Computed values

optB88-vdW//rev-vdW-DF2 predicts that formation of cyclo[CCH₂CH(O)CHCHCH]* and H* from cyclo[CH(O)CH₂CHCHCHCH]* on the Mo(110) facet (remark: not checked against measurements) has a reaction energy for separately adsorbed reactants and products of -0.35 eV.
r2SCAN+rVV10//rev-vdW-DF2 gives the dissociation of adsorbed CHCHCHCO into adsorbed CCHCHCO and H on Ru(0001) (remark: not checked against measurements) a reaction energy for separately adsorbed reactants and products of -0.41 eV.